Computed values

At the r²SCAN+U level, V3O5F (P-1, #2) shows an average Bader volume per V atom of 7.3 Å^3, an average Bader volume per O atom of 11.9 Å^3 and an average Bader volume per F atom of 10.8 Å^3.

According to DFT (r2SCAN), Cr2Al (I4/mmm, #139) (remark: metallic, and in good metals electrons carry most of the heat) has a B/G of 1.00, a compressional wave velocity of 7.16 km/s, a vt of 4.69 km/s, an average sound velocity of 5.14 km/s, a θD of 645 K and a minimum lattice thermal conductivity of 1.6 W m⁻¹ K⁻¹.

At the DFT (r2SCAN) level, Sc2Ru3Ir (P63/mmc, #194) shows an interband contribution to ε2 at 0.5 eV of 51, an interband contribution to ε2 at 0.75 eV of 42, an interband contribution to ε2 at 1 eV of 51, an interband contribution to ε2 at 1.25 eV of 48, an interband contribution to ε2 at 1.5 eV of 48 and an interband contribution to ε2 at 2 eV of 37.

According to DFT (r2SCAN), Mg2Cu2In (C2/m) has a bulk modulus K of 73 GPa.

According to r²SCAN+rVV10, KUI2Br8 (P-1) has a distance between the nearest iodine and bromine atoms of 2.57 Å, a distance between the nearest uranium and bromine atoms of 2.67 Å and a distance between the nearest potassium and bromine atoms of 3.26 Å.

At the DFT (r2SCAN) level, YInWO6 (P42nm, #102) shows an average Y Bader charge of 2.29 e, an average In Bader charge of 2.03 e, an average W Bader charge of 3.19 e and an average O Bader charge of -1.25 e.

According to DFT (r2SCAN), La3Sc2Ga4 (C2/m, #12) has a perceptual lightness L* of 78, a color coordinate a* of -1, a b* of 3 and a chroma in the CIE L*a*b* colour space of 3.

At the r²SCAN shifted to the HSE06 gap level, Ca2Tc3O8 (C2/m, #12) shows a direct absorption edge (α = 1 μm⁻¹) of 3.16 eV, a theoretical onset–gap separation (E_onset − E_gap) of 0.05 eV, a direct absorption edge (α = 10 μm⁻¹) of 3.21 eV, an optical absorption coefficient for vertical transitions at a wavelength of 589 nm of 0.00 per μm and a limiting efficiency of a 0.5-micrometre-thick solar cell based on the direct absorption spectrum of 3.0 %.

At the DFT (r2SCAN) level, ordered Ti2In0.5Al0.5 (C2/m, #12) shows a maximum local spin magnetic moment μ_spin within a sphere of 0.73 Bohr magnetons.

At the r²SCAN+rVV10 level, C14H16N2O (P-1, #2) shows a cell volume per atom of 9 Å^3/atom.

According to DFT (r2SCAN), LaSc2O4 (Cmcm, #63) has a shear modulus G of 88.0 GPa, a Young's modulus of 225 GPa, a Poisson's ratio ν of 0.28, a crystal density of 5.46 g/cm3, an inverse volume compressibility of 171 GPa and an elastic anisotropy (universal index) of 0.10.

According to DFT (r2SCAN), KTlHfF6 (P-31c, #163) has an energy separation ΔE to the next valence band of 0.36 eV.

According to DFT (r2SCAN), Y4MgAgAl2 (R-3m, #166) has an interband contribution to ε2 at 3 eV of 13 and an interband contribution to ε2 at 5 eV of 4.5.

According to r²SCAN+rVV10, C16H21AlClN (P-1) has an electron band mass of 5.20 m₀.

At the DFT (r2SCAN) level, Ba2Pd(AsO4)2 (C2/m, #12) shows a mh* (∥ b) of 2.2 m₀.

At the hybrid DFT (HSE06) level, Sr3U4N9 (R3, #146) shows a theoretical bandgap energy of 1.1 eV.